When the breakup of surface-bound Mo(PF3)6 into adsorbed Mo(PF3)5 and PF3 fragments on the (110) face of molybdenum already carrying 8.0 CO per square nanometer (1.75 nm² cell) is calculated with harmonic transition-state theory on r2SCAN+rVV10//rev-vdW-DF2 (remark: the same calculation in rev-vdW-DF2 missed its lab check on clean surfaces' barriers; may be too fast, as any rise to the separated fragments isn't counted), the log10 of the rate constant of the forward reaction in s⁻¹ at 200 °C is -4.3, the log10 of the rate constant of the forward reaction in s⁻¹ at 300 °C is -1.2, the log10 of the rate constant of the forward reaction in s⁻¹ at 400 °C is 1.1 and the log₁₀ of the reaction probability per gas-surface collision at 300 °C, without blocking by the layer is -12.9.

When the reaction H2* + Cl* → HCl* + H* on Al/Co-terminated CoAl(110) precovered with 7.7 Cl per nm² (0.91 nm² cell) is calculated with harmonic transition-state theory on optB88-vdW//rev-vdW-DF2 (remark: the same calculation in rev-vdW-DF2 missed its lab check on clean surfaces' barriers; it may split as it lands; DFT didn't follow the whole path), the lg(k_f/s⁻¹) at 200 °C, site-normalised, unit coverages is 0.2, the lg(k_f/s⁻¹) at 300 °C, site-normalised, unit coverages is 1.9 and the lg(k_f/s⁻¹) at 400 °C, site-normalised, unit coverages is 3.1.

When the reaction RhCp(CO)2* → RhCp(CO)* + CO* on Rh(211) is calculated with harmonic transition-state theory on rev-vdW-DF2 (remark: this method missed its lab check on barriers; a bond is so stretched that an adsorbate may be little more than its pieces; the path may not begin at the reactant's pose; it probably has a faster way to split), the log10 of the rate constant of the forward reaction in s⁻¹ at 200 °C is 11.1, the log10 of the rate constant of the forward reaction in s⁻¹ at 300 °C is 11.4 and the log10 of the rate constant of the forward reaction in s⁻¹ at 400 °C is 11.7.

We ran harmonic transition-state theory on optB88-vdW//rev-vdW-DF2 on the elementary step SiHI2* → SiI2* + H* on the Si termination of Mo3Si(110) at 14.8 nm⁻² F precoverage (1.35 nm² cell) (remark: the same calculation in rev-vdW-DF2 missed its lab check on clean surfaces' barriers; the surface itself rearranges; the layer rearranges into a higher form than its reference, and a lower one may exist; the layer has a lower arrangement that the search missed; may include a further rebuilding of the surface) and found that its log10 of the rate constant of the forward reaction in s⁻¹ at 200 °C is 7.5, its log10 of the rate constant of the forward reaction in s⁻¹ at 300 °C is 8.4 and its log10 of the rate constant of the forward reaction in s⁻¹ at 400 °C is 9.1.

When the reaction Ti(CH3)2Cp2* + H* → Ti(CH3)Cp2* + CH4* on Si/Ti-terminated C54-TiSi2(131) (axes a < b < c) is calculated with harmonic transition-state theory on rev-vdW-DF2 (remark: this method missed its lab check on barriers; only an estimate, as no saddle converged), the lg(k_f/s⁻¹) at 200 °C, site-normalised, unit coverages is 4.0, the lg(k_f/s⁻¹) at 300 °C, site-normalised, unit coverages is 5.9 and the lg(k_f/s⁻¹) at 400 °C, site-normalised, unit coverages is 7.2.

When Al(C2H5)(CH3)* → Al(CH3)* + C2H5* on aluminum-terminated D0₂₃-phase ZrAl3(110) is calculated with harmonic transition-state theory on optB88-vdW//rev-vdW-DF2 (remark: the same calculation in rev-vdW-DF2 missed its lab check on barriers), the log10 of the rate constant of the forward reaction in s⁻¹ at 200 °C is 12.5, the log10 of the rate constant of the forward reaction in s⁻¹ at 300 °C is 12.5, the log10 of the rate constant of the forward reaction in s⁻¹ at 400 °C is 12.4 and the log₁₀(k_−1/s⁻¹), reverse step, per site with θ = 1 for each reacting adsorbate, T = 300 °C is 10.6.

We ran harmonic transition-state theory on optB88-vdW//rev-vdW-DF2 on the reaction Ru(cymene)(tmm)* → Ru(cyclo[C(CH(CH3)2)CHCHC(CH2)CHCH])(tmm)* + H* on Ru(0001) precovered with 1.9 tmm per nm² (1.59 nm² cell, cymene: p-cymene, tmm: trimethylenemethane) (remark: the same calculation in rev-vdW-DF2 missed its lab check on clean surfaces' barriers; the barrier may be too high, as the path starts above the reactants' lowest state; may be too fast, as any rise to the separated fragments isn't counted) and found that its log10 of the rate constant of the forward reaction in s⁻¹ at 200 °C is 1.8, its log10 of the rate constant of the forward reaction in s⁻¹ at 300 °C is 3.6 and its log10 of the rate constant of the forward reaction in s⁻¹ at 400 °C is 4.8.

When the reaction H2O* + O* → 2 OH* on Al/Rh-terminated RhAl(110) precovered with 8.9 O per nm² (1.01 nm² cell) is calculated with harmonic transition-state theory on r2SCAN+rVV10//rev-vdW-DF2 (remark: the same calculation in rev-vdW-DF2 missed its lab check on clean surfaces' barriers; the surface itself rearranges; the layer rearranges into a higher form than its reference, and a lower one may exist; may include a further rebuilding of the surface), the lg(k_f/s⁻¹) at 200 °C, site-normalised, unit coverages is 9.4, the lg(k_f/s⁻¹) at 300 °C, site-normalised, unit coverages is 10.0, the lg(k_f/s⁻¹) at 400 °C, site-normalised, unit coverages is 10.4 and the log₁₀(k_−1/s⁻¹), reverse step, per site with θ = 1 for each reacting adsorbate, T = 300 °C is 0.9.

When the reaction CHNH2* → NH2* + CH* on Sc/Si-terminated ScSi(010) (axes c < a < b) is calculated with harmonic transition-state theory on r2SCAN+rVV10//rev-vdW-DF2 (remark: the same calculation in rev-vdW-DF2 missed its lab check on barriers), the log10 of the rate constant of the forward reaction in s⁻¹ at 200 °C is 7.8, the log10 of the rate constant of the forward reaction in s⁻¹ at 300 °C is 8.8, the log10 of the rate constant of the forward reaction in s⁻¹ at 400 °C is 9.5 and the log₁₀(k_−1/s⁻¹), reverse step, per site with θ = 1 for each reacting adsorbate, T = 300 °C is -6.4.

We ran harmonic transition-state theory on r2SCAN+rVV10//rev-vdW-DF2 on the reaction Me-amd* → CH3CNCH3* + CH3N* on Co/Si-terminated CoSi2(110) (Me-amd: N,N'-dimethylacetamidinate) (remark: the same calculation in rev-vdW-DF2 missed its lab check on barriers) and found that its log10 of the rate constant of the forward reaction in s⁻¹ at 200 °C is 5.4, its log10 of the rate constant of the forward reaction in s⁻¹ at 300 °C is 6.6, its log10 of the rate constant of the forward reaction in s⁻¹ at 400 °C is 7.4 and its log₁₀(k_−1/s⁻¹), reverse step, per site with θ = 1 for each reacting adsorbate, T = 300 °C is -1.1.

We ran harmonic transition-state theory on r2SCAN+rVV10//rev-vdW-DF2 on the reaction H2O2* → 2 OH* on Ir(111) precovered with 1.9 (MeCp) per nm² (1.61 nm² cell) (remark: the same calculation in rev-vdW-DF2 missed its lab check on clean surfaces' barriers; no saddle was found on the path) and found that its log10 of the rate constant of the forward reaction in s⁻¹ at 200 °C is 13.0, its log10 of the rate constant of the forward reaction in s⁻¹ at 300 °C is 13.1, its log10 of the rate constant of the forward reaction in s⁻¹ at 400 °C is 13.1 and its log₁₀(k_−1/s⁻¹), reverse step, per site with θ = 1 for each reacting adsorbate, T = 300 °C is -10.8.

We ran harmonic transition-state theory on r2SCAN+rVV10//rev-vdW-DF2 on the Si3H8* → SiH3SiH2* + SiH3* step on Si-terminated tetragonal-phase MoSi2(112) at a C6H6 pre-coverage of 1.8 nm⁻² (1.65 nm² cell) (remark: the same calculation in rev-vdW-DF2 missed its lab check on clean surfaces' barriers; only an estimate, as no saddle converged) and found that its log10 of the rate constant of the forward reaction in s⁻¹ at 200 °C is 2.3, its log10 of the rate constant of the forward reaction in s⁻¹ at 300 °C is 3.9, its log10 of the rate constant of the forward reaction in s⁻¹ at 400 °C is 5.0 and its log₁₀ of the reaction probability per gas-surface collision at 300 °C, without blocking by the layer is -7.2.

We ran harmonic transition-state theory on r2SCAN+rVV10//rev-vdW-DF2 on the reaction Hf(cyclo[CCHCHCHCH])(NH)* → Hf(cyclo[CCHCHCHCH])* + NH* on Hf/N-terminated HfN(100) (remark: the same calculation in rev-vdW-DF2 missed its lab check on barriers) and found that its log10 of the rate constant of the forward reaction in s⁻¹ at 200 °C is -11.6, its log10 of the rate constant of the forward reaction in s⁻¹ at 300 °C is -7.4, its log10 of the rate constant of the forward reaction in s⁻¹ at 400 °C is -4.5 and its log₁₀(k_−1/s⁻¹), reverse step, per site with θ = 1 for each reacting adsorbate, T = 300 °C is 9.5.

We ran harmonic transition-state theory on optB88-vdW//rev-vdW-DF2 on the elementary step Zn(Me-amd)* → Zn* + Me-amd* on the Co(0001) surface (Me-amd: N,N'-dimethylacetamidinate) (remark: the same calculation in rev-vdW-DF2 missed its lab check on barriers; the saddle has no imaginary mode on a rigid slab) and found that its log10 of the rate constant of the forward reaction in s⁻¹ at 200 °C is 10.5, its log10 of the rate constant of the forward reaction in s⁻¹ at 300 °C is 10.6, its log10 of the rate constant of the forward reaction in s⁻¹ at 400 °C is 10.7 and its log₁₀(k_−1/s⁻¹), reverse step, per site with θ = 1 for each reacting adsorbate, T = 300 °C is 6.9.

When the reaction CoCp2* → Co(Cp)* + (Cp)* on Co/Si-terminated CoSi(100) precovered with 6.4 Cl per nm² (1.56 nm² cell) is calculated with harmonic transition-state theory on r2SCAN+rVV10//rev-vdW-DF2 (remark: the same calculation in rev-vdW-DF2 missed its lab check on clean surfaces' barriers; includes a transfer of charge that depends on the cell, and is probably overstated; the energy of spin polarization is rev-vdW-DF2's; DFT didn't follow the whole path; the slab's lower magnetic state isn't used; may be too fast, as any rise to the separated fragments isn't counted; may be off by tenths of an eV, from the treatment of spin), the log10 of the rate constant of the forward reaction in s⁻¹ at 200 °C is -13.2, the log10 of the rate constant of the forward reaction in s⁻¹ at 300 °C is -8.7 and the log10 of the rate constant of the forward reaction in s⁻¹ at 400 °C is -5.5.

When the dissociation of AlH(CH3)2* into AlH(CH3)* and CH3* on the Al-terminated Al3Ti(110) slab precovered by N(CH3)2 at 3.6 per nm² (1.4 nm² cell) is calculated with harmonic transition-state theory on rev-vdW-DF2 (remark: this method missed its lab check on clean surfaces' barriers; the layer rearranges into a higher form than its reference, and a lower one may exist; an adsorbed state may be short-lived; it may split as it lands; the saddle has no imaginary mode on a rigid slab), the log10 of the rate constant of the forward reaction in s⁻¹ at 200 °C is 11.6, the log10 of the rate constant of the forward reaction in s⁻¹ at 300 °C is 11.7 and the log10 of the rate constant of the forward reaction in s⁻¹ at 400 °C is 11.7.

We ran harmonic transition-state theory on r2SCAN+rVV10//rev-vdW-DF2 on the surface step TaI_ads → Ta_ads + I_ads on Al3Ta(110) (Al-terminated) with 9.3 C per nm² preadsorbed (1.4 nm² cell) (remark: the same calculation in rev-vdW-DF2 missed its lab check on clean surfaces' barriers; the surface itself rearranges; the layer rearranges into a lower form than its reference; the layer has a lower arrangement that the search missed; counts from the reactant's rearranged layer; the search may have missed a lower arrangement of the layer; may include a further rebuilding of the surface) and found that its log10 of the rate constant of the forward reaction in s⁻¹ at 200 °C is 6.1, its log10 of the rate constant of the forward reaction in s⁻¹ at 300 °C is 7.2 and its log10 of the rate constant of the forward reaction in s⁻¹ at 400 °C is 8.0.

When the reaction Ni(CH2CHCH2)(Cp)* → Ni(CH2CCH2)(Cp)* + H* on Ni-terminated δ-Ni2Si(100) (axes b < a < c) precovered with 13.4 Si per nm² (1.05 nm² cell) is calculated with harmonic transition-state theory on optB88-vdW//rev-vdW-DF2 (remark: the same calculation in rev-vdW-DF2 missed its lab check on clean surfaces' barriers; the surface itself rearranges; may be too fast, as any rise to the separated fragments isn't counted), the log10 of the rate constant of the forward reaction in s⁻¹ at 200 °C is -11.4, the log10 of the rate constant of the forward reaction in s⁻¹ at 300 °C is -7.0, the log10 of the rate constant of the forward reaction in s⁻¹ at 400 °C is -3.9 and the log10 of the reaction probability per incident gas molecule at 300 °C is -5.5.

When the reaction Al(CH3CH(CH2)CH3)Cl* → AlCl* + CH3CH(CH2)CH3* on Al/Cu-terminated η2-CuAl(001) (axes b < c < a) is calculated with harmonic transition-state theory on rev-vdW-DF2 (remark: this method missed its lab check on barriers; the saddle has no imaginary mode on a rigid slab), the log10 of the rate constant of the forward reaction in s⁻¹ at 200 °C is 6.3, the log10 of the rate constant of the forward reaction in s⁻¹ at 300 °C is 7.4, the log10 of the rate constant of the forward reaction in s⁻¹ at 400 °C is 8.2 and the log₁₀(k_−1/s⁻¹), reverse step, per site with θ = 1 for each reacting adsorbate, T = 300 °C is 7.3.

When the reaction Zr(N(CH3)2)3(Cp)* + H* → Zr(N(CH3)2)3* + CpH* on Si-terminated ZrSi2(021) (axes c < a < b) is calculated with harmonic transition-state theory on rev-vdW-DF2 (remark: this method missed its lab check on barriers; a much lower path may exist; only an estimate, as no saddle converged), the lg(k_f/s⁻¹) at 200 °C, site-normalised, unit coverages is -4.9, the lg(k_f/s⁻¹) at 300 °C, site-normalised, unit coverages is -1.4, the lg(k_f/s⁻¹) at 400 °C, site-normalised, unit coverages is 1.0 and the log₁₀(k_−1/s⁻¹), reverse step, per site with θ = 1 for each reacting adsorbate, T = 300 °C is -4.9.

When the reaction SiH2I2* → SiH2I* + I* on Ru/Si-terminated CsCl-type RuSi(110) precovered with 14.4 Si per nm² (0.97 nm² cell) is calculated with harmonic transition-state theory on RPBE//rev-vdW-DF2 (remark: the reactant is unbound in this method, so this means little), the log10 of the rate constant of the forward reaction in s⁻¹ at 200 °C is 3.3, the log10 of the rate constant of the forward reaction in s⁻¹ at 300 °C is 4.9 and the log10 of the rate constant of the forward reaction in s⁻¹ at 400 °C is 6.1.

When the reaction CH* → C* + H* on Si-terminated tetragonal WSi2(112) precovered with 4.8 F per nm² (1.24 nm² cell) is calculated with harmonic transition-state theory on rev-vdW-DF2 (remark: this method missed its lab check on clean surfaces' barriers; the surface itself rearranges), the log10 of the rate constant of the forward reaction in s⁻¹ at 200 °C is -4.5, the log10 of the rate constant of the forward reaction in s⁻¹ at 300 °C is -1.3, the log10 of the rate constant of the forward reaction in s⁻¹ at 400 °C is 0.9 and the log₁₀(k_−1/s⁻¹), reverse step, per site with θ = 1 for each reacting adsorbate, T = 300 °C is 7.7.

When the reaction SiH3CH3* → CH3* + SiH3* on Si-terminated MnP-type RhSi(011) (axes b < a < c) precovered with 4.4 CH2CHCH2 per nm² (1.58 nm² cell) is calculated with harmonic transition-state theory on r2SCAN+rVV10//rev-vdW-DF2 (remark: the same calculation in rev-vdW-DF2 missed its lab check on clean surfaces' barriers; the barrier may be too high, as the path starts above the reactants' lowest state; the layer rearranges into a higher form than its reference, and a lower one may exist), the log10 of the rate constant of the forward reaction in s⁻¹ at 200 °C is -33.2, the log10 of the rate constant of the forward reaction in s⁻¹ at 300 °C is -25.5, the log10 of the rate constant of the forward reaction in s⁻¹ at 400 °C is -20.1 and the log₁₀ of the reaction probability per gas-surface collision at 300 °C, without blocking by the layer is -38.1.

When SiH3N(CH3)2* → SiH2N(CH3)2* + H* on Si/Ti-terminated Ti5Si3(0001) is calculated with harmonic transition-state theory on optB88-vdW//rev-vdW-DF2 (remark: the same calculation in rev-vdW-DF2 missed its lab check on barriers; the program warned about an electronic state; it probably has a faster way to split), the log10 of the rate constant of the forward reaction in s⁻¹ at 200 °C is 9.7, the log10 of the rate constant of the forward reaction in s⁻¹ at 300 °C is 10.4, the log10 of the rate constant of the forward reaction in s⁻¹ at 400 °C is 10.8, the log₁₀(k_−1/s⁻¹), reverse step, per site with θ = 1 for each reacting adsorbate, T = 300 °C is -0.2 and the log10 of the reaction probability per incident gas molecule at 300 °C is 0.0.

We ran harmonic transition-state theory on r2SCAN+rVV10//rev-vdW-DF2 on the reaction dmap* + H2O2* → Hdmap* + OOH* on Cu(111) (Hdmap: 1-dimethylamino-2-propanol, dmap: 1-dimethylamino-2-propoxide) (remark: the same calculation in rev-vdW-DF2 missed its lab check on barriers) and found that its lg(k_f/s⁻¹) at 200 °C, site-normalised, unit coverages is 10.0, its lg(k_f/s⁻¹) at 300 °C, site-normalised, unit coverages is 10.6, its lg(k_f/s⁻¹) at 400 °C, site-normalised, unit coverages is 11.0 and its log₁₀(k_−1/s⁻¹), reverse step, per site with θ = 1 for each reacting adsorbate, T = 300 °C is 13.1.

When the loss of one H atom from adsorbed SiHC(CH3)(NCH3)2 to the Ni(111) surface, leaving SiC(CH3)(NCH3)2* and H* is calculated with harmonic transition-state theory on RPBE//rev-vdW-DF2 (remark: the saddle is mainly another motion than the bond's breaking; further bonds break past the saddle), the log10 of the rate constant of the forward reaction in s⁻¹ at 200 °C is 11.7, the log10 of the rate constant of the forward reaction in s⁻¹ at 300 °C is 11.9, the log10 of the rate constant of the forward reaction in s⁻¹ at 400 °C is 12.1 and the log₁₀(k_−1/s⁻¹), reverse step, per site with θ = 1 for each reacting adsorbate, T = 300 °C is 11.1.

We ran harmonic transition-state theory on RPBE//rev-vdW-DF2 on the reaction Ta(NH3)Cp(CO)3* → Ta(NH3)Cp(CO)2* + CO* on N-terminated ε-TaN(10-11) (remark: the barrier may be too low, as DFT didn't follow the whole path) and found that its log10 of the rate constant of the forward reaction in s⁻¹ at 200 °C is 8.1, its log10 of the rate constant of the forward reaction in s⁻¹ at 300 °C is 8.9 and its log10 of the rate constant of the forward reaction in s⁻¹ at 400 °C is 9.4.

We ran harmonic transition-state theory on r2SCAN+rVV10//rev-vdW-DF2 on the reaction Al(dmap)Cl2* → Al(dmap)Cl* + Cl* on Al-terminated NiAl(100) (dmap: 1-dimethylamino-2-propoxide) (remark: the same calculation in rev-vdW-DF2 missed its lab check on barriers) and found that its log10 of the rate constant of the forward reaction in s⁻¹ at 200 °C is 11.7, its log10 of the rate constant of the forward reaction in s⁻¹ at 300 °C is 11.8, its log10 of the rate constant of the forward reaction in s⁻¹ at 400 °C is 11.9, its log₁₀(k_−1/s⁻¹), reverse step, per site with θ = 1 for each reacting adsorbate, T = 300 °C is 10.3 and its log10 of the reaction probability per incident gas molecule at 300 °C is 0.0.

When the reaction CH3N(CH3)CH2CH2NCH2* → CH3N(CH3)CH2CH2NCH* + H* on Al-terminated Ni2Al3(10-11) is calculated with harmonic transition-state theory on RPBE//rev-vdW-DF2, the log10 of the rate constant of the forward reaction in s⁻¹ at 200 °C is 6.8, the log10 of the rate constant of the forward reaction in s⁻¹ at 300 °C is 7.9, the log10 of the rate constant of the forward reaction in s⁻¹ at 400 °C is 8.7, the log₁₀(k_−1/s⁻¹), reverse step, per site with θ = 1 for each reacting adsorbate, T = 300 °C is 6.5 and the log10 of the reaction probability per incident gas molecule at 300 °C is 0.0.

We ran harmonic transition-state theory on r2SCAN+rVV10//rev-vdW-DF2 on Si2H6* → SiH3SiH2* + H* on Ni/Si-terminated NiSi(111) with 1.9 Cp/nm² preadsorbed (1.54 nm² cell) (remark: the same calculation in rev-vdW-DF2 missed its lab check on clean surfaces' barriers; getting through the layer probably has a higher barrier) and found that its log10 of the rate constant of the forward reaction in s⁻¹ at 200 °C is 11.8, its log10 of the rate constant of the forward reaction in s⁻¹ at 300 °C is 11.7, its log10 of the rate constant of the forward reaction in s⁻¹ at 400 °C is 11.6, its log₁₀(k_−1/s⁻¹), reverse step, per site with θ = 1 for each reacting adsorbate, T = 300 °C is 0.0 and its log₁₀ of the reaction probability per gas-surface collision at 300 °C, without blocking by the layer is -0.1.

When the surface reaction Al(CH3)2(ads) + RuCl2(CO)3(ads) → Al(CH3)2Cl(ads) + RuCl(CO)3(ads) on Al/Ru-terminated RuAl(110) is calculated with harmonic transition-state theory on rev-vdW-DF2 (remark: this method missed its lab check on barriers; the saddle is only one stage's, and another may be higher; the barrier may be too low, as DFT didn't follow the whole path; the barrier may be far too high, as the path may not begin at the reactant's lowest pose; DFT didn't follow the whole path), the lg(k_f/s⁻¹) at 200 °C, site-normalised, unit coverages is -14.0, the lg(k_f/s⁻¹) at 300 °C, site-normalised, unit coverages is -9.6, the lg(k_f/s⁻¹) at 400 °C, site-normalised, unit coverages is -6.6 and the log₁₀(k_−1/s⁻¹), reverse step, per site with θ = 1 for each reacting adsorbate, T = 300 °C is -14.5.

When the reaction AlI3* → AlI2* + I* on Al-terminated θ-CuAl2(001) precovered with 8.2 Cl per nm² (1.46 nm² cell) is calculated with harmonic transition-state theory on r2SCAN+rVV10//rev-vdW-DF2 (remark: the same calculation in rev-vdW-DF2 missed its lab check on clean surfaces' barriers; the surface itself rearranges; the layer rearranges into a higher form than its reference, and a lower one may exist; may be too fast, as any rise to the separated fragments isn't counted), the log10 of the rate constant of the forward reaction in s⁻¹ at 200 °C is 1.5, the log10 of the rate constant of the forward reaction in s⁻¹ at 300 °C is 3.5 and the log10 of the rate constant of the forward reaction in s⁻¹ at 400 °C is 4.9.